Simulation summary

| formula | symmetry | case | theory | remark | result |
|---|---|---|---|---|---|
| Rb₂O (rubidium oxide) | P6₃/mmc | - | WC | - | calculated band-gap energy 0.19 eV |
| SrMgO₂ (strontium magnesium oxide) | P4/nmm | - | optB88-vdW | - | calculated direct gap Eg,dir 3.495 eV |
| ordered CsNa₀.₅Li₀.₅Te₀.₂₅Se₀.₇₅ | Fmm2 | P = 4.5 GPa | r²SCAN | - | volume 28.4 Å^3/atom |
| Sc2InAlN4 | R3m | - | r²SCAN | without LO-TO splitting | highest phonon wavenumber at q = 0 (without LO–TO splitting) 697 cm^-1 |
| BaVZnF₆ (barium vanadium zinc fluoride) | P312 | - | r²SCAN | without LO-TO splitting | highest phonon wavenumber at q = 0 (without LO–TO splitting) 436 cm^-1 |
| Li2AlBSe4 | I-4 | - | SOGGA11 | - | calculated direct gap Eg,dir 2.723 eV |
| Zn2ScNO2 | Cmc21 | - | GGA-PBEsol | - | me* 0.54 mₑ |
| ordered Cd₀.₄Hg₀.₆S₀.₂Se₀.₂Te₀.₆ | Cm | - | SevenNet-0 (machine-learned potential) | - | Hill-averaged shear modulus GH 9.16 GPa; Young's modulus E in the Hill approximation 25.28 GPa; highest phonon frequency at q = 0 for the cell used in the calculation 230.8 cm^-1; energy of mixing ΔE_mix (reference states: Cd₅SSeTe₃ and Hg₅SSeTe₃, both in space group Cm) -1.985 meV/atom; isotropic Poisson ratio (VRH) 0.380; isotropic aggregate VP 2.675 km s⁻¹ |